{"formula": "C", "sg": "Fd-3m", "case": "interstitial F", "xc": "DD-RSH-CAM", "(+1/0) thermodynamic transition level above the valence band edge [eV]": 3.80, "(+1/0) thermodynamic transition level below the conduction band edge [eV]": 1.77}
{"formula": "zinc(II) oxide (ZnO)", "case": "zinc-site silver paired with oxygen-site fluorine", "xc": "HSE06", "remark": "shallow levels aren't counted", "most positive stable net charge [e]": 1, "lowest stable net charge [e]": 0}
{"formula": "Hg3CdS4", "sg": "Pmn21", "case": "interstitial H, in the growth that favours it most", "xc": "r²SCAN+rVV10 with HSE06 band edges", "defect formation energy at mid-gap [eV]": 0.54}
{"formula": "PdSeO4", "sg": "C2/c", "case": "C on O's site, site 8f at 0.02 0.23 0.08, in equilibrium with the phases into which the crystal would decompose", "xc": "r²SCAN with HSE06 band edges", "E_form at the VBM (q = +2) [eV]": 4.17, "E_form at the VBM (q = +1) [eV]": 4.42, "E_form at the VBM (q = 0) [eV]": 5.35}
{"formula": "rhombohedral ordered Ga0.5Al0.5Sb0.5As0.5(10-11) slab", "sg": "R3m", "case": "Ga termination above Sb and, on the other side, As termination above Al", "xc": "r²SCAN+rVV10", "average surface energy [J m⁻²]": 0.87, "tensile surface stress averaged over both faces and all in-plane directions [N/m]": 0.4}
{"formula": "monoclinic Ge1 Te4 Y4", "sg": "C2/m", "case": "tellurium-site fluorine, site 4i at 0.4 0 0.6", "xc": "HSE06", "(+1/0) thermodynamic transition level above the valence band edge [eV]": 0.17, "(+1/0) thermodynamic transition level below the conduction band edge [eV]": 0.00}
{"formula": "BaCa2(CO3)2F2", "sg": "Cmcm", "case": "(111) surface, ending in O over O and CaC, from the bulk band edges", "xc": "HSE06", "conduction band minimum below the vacuum level [eV]": 0.40}
{"formula": "alpha-Al2O3", "sg": "R-3c", "case": "Ca on Al's site next to Zn on Al's site", "xc": "HSE06", "remark": "the host may rearrange around Ca_Al–Zn_Al(+2)", "binding energy of the complex (positive if bound) for (Ca(Al)-Zn(Al))[+2] from Ca(Al)[+1] + Zn(Al)[+1] [eV]": 0.71}